Crystal	Case	Functional	Remark	Result
In-Ga-O in the amorphous phase (In:Ga at. ratio 2:1)	O atom (bonded to 3 In and 1 Ga; 3.20 Å from the defect) at interstitial H (charge -1; as H on metal; nearest metals In at 2.0 Å, In at 2.0 Å, Ga at 3.0 Å, Ga at 3.2 Å and In at 3.5 Å)	HSE06 on r2SCAN geometries	such values missed their lab check; a learned potential made the glass; usually not the lowest form at this charge; includes a lasting rearrangement of the glass	NQCC C_Q for ¹⁷O 2.44 MHz
Ga-Zn-O in the amorphous phase (Ga:Zn at. ratio 1:2)	O atom (bonded to 1 Ga and 2 Zn; 2.56 Å from the defect) at interstitial H (charge -1; as H on metal; nearest metals Zn at 1.6 Å, Zn at 1.8 Å, Ga at 3.2 Å, Ga at 3.4 Å and Zn at 3.5 Å)	LAK on r2SCAN geometries	such values missed their lab check; a learned potential made the glass; usually not the lowest form at this charge; includes a lasting rearrangement of the glass	NQCC C_Q for ¹⁷O 4.23 MHz
amorphous 2:1:1 indium-gallium-zinc oxide	O atom (bonded to 1 Ga and 3 Zn; 3.59 Å from the defect) at interstitial H (charge -1; as a hydroxyl; nearest metals Zn at 2.6 Å, Ga at 2.7 Å, In at 2.7 Å, In at 2.7 Å and Zn at 3.1 Å)	LAK on r2SCAN geometries	such values missed their lab check; a learned potential made the glass; it may ionize in a larger cell; metals trap two of the electrons, and in HSE06 such forms are almost never as stable as charge +1	NQCC C_Q for ¹⁷O -2.16 MHz
amorphous 1:2:1 indium-gallium-zinc oxide	O atom (bonded to 2 In, 1 Ga and 1 Zn; 2.95 Å from the defect) at an O vacancy holding one H (charge +1; as H on metal; the missing O was bonded to 1 In, 1 Ga and 1 Zn; nearest metals Zn at 2.0 Å, Ga at 2.0 Å, In at 2.9 Å, Ga at 3.1 Å and Ga at 3.2 Å)	HSE06 on r2SCAN geometries	such values missed their lab check; a learned potential made the glass	NQCC C_Q for ¹⁷O 4.93 MHz
In-Ga-O in the amorphous phase (In:Ga at. ratio 1:2)	O atom (bonded to 2 In and 2 Ga at 1.85 to 2.63 Å), defect-free, melt-quenched sample 6	DFT-r2SCAN	such values missed their lab check; a learned potential made the glass	NQCC C_Q for ¹⁷O 3.94 MHz; quadrupolar asymmetry 0.88
amorphous 3:1:1 indium-gallium-zinc oxide	O atom (bonded to 3 In and 1 Zn at 1.95 to 2.28 Å), defect-free, melt-quenched sample 6	HSE06 on r2SCAN geometries	such values missed their lab check; a learned potential made the glass	NQCC C_Q for ¹⁷O 2.35 MHz
amorphous In-Ga-Zn oxide (In:Ga:Zn = 4:1:1)	O atom (neighbours Ga at 1.88 Å (which has 4 O), Ga at 1.98 Å (4 O), Zn at 2.10 Å (4 O), In at 2.18 Å (5 O); 2.41 Å from the defect) at an O vacancy holding one H (charge +1; as H on metal; the missing O was bonded to 2 In, 1 Ga and 1 Zn; nearest metals Ga at 1.6 Å, Zn at 2.1 Å, In at 2.4 Å, In at 2.5 Å and Ga at 3.2 Å)	DFT-r2SCAN	such values missed their lab check; a learned potential made the glass	NQCC C_Q for ¹⁷O 1.85 MHz; quadrupolar asymmetry 0.50
amorphous In2O3	O atom (bonded to 4 In at 2.08 to 2.24 Å), defect-free, quenched sample 7	DFT-r2SCAN	such values missed their lab check; a learned potential made the glass	NQCC C_Q for ¹⁷O 2.57 MHz; quadrupolar asymmetry 0.88
amorphous 2:3:1 indium-gallium-zinc oxide	O atom (bonded to 2 In and 1 Ga at 1.83 to 2.15 Å), defect-free, melt-quenched sample 6	DFT-r2SCAN	such values missed their lab check; a learned potential made the glass	NQCC C_Q for ¹⁷O 5.55 MHz; quadrupolar asymmetry 0.63
amorphous 3:2:1 indium-gallium-zinc oxide	O atom (bonded to 2 In and 2 Ga; 3.16 Å from the defect) at an O vacancy (charge 0; the missing O was bonded to 1 In and 2 Ga; nearest metals In at 1.7 Å, Ga at 1.8 Å, Ga at 2.6 Å, Ga at 3.1 Å and In at 3.8 Å)	HSE06 on r2SCAN geometries	such values missed their lab check; a learned potential made the glass	NQCC C_Q for ¹⁷O -2.35 MHz
Ga-Zn-O in the amorphous phase (Ga:Zn at. ratio 5:1)	O atom (bonded to 3 Ga; 2.81 Å from the defect) at an O vacancy (charge 0; the missing O was bonded to 2 Ga and 1 Zn; nearest metals Zn at 1.6 Å, Ga at 1.7 Å, Ga at 1.7 Å, Ga at 3.2 Å and Ga at 3.7 Å)	DFT-r2SCAN	such values missed their lab check; a learned potential made the glass	NQCC C_Q for ¹⁷O 4.72 MHz; quadrupolar asymmetry 0.65
In-Zn-O in the amorphous phase (In:Zn at. ratio 1:3)	O atom (bonded to 1 In and 2 Zn; 3.21 Å from the defect) at an O vacancy holding one H (charge +1; as H on metal; the missing O was bonded to 1 In and 3 Zn; nearest metals Zn at 2.0 Å, Zn at 2.1 Å, In at 2.4 Å, Zn at 2.8 Å and Zn at 3.4 Å)	DFT-r2SCAN	such values missed their lab check; a learned potential made the glass	NQCC C_Q for ¹⁷O 4.37 MHz; quadrupolar asymmetry 0.09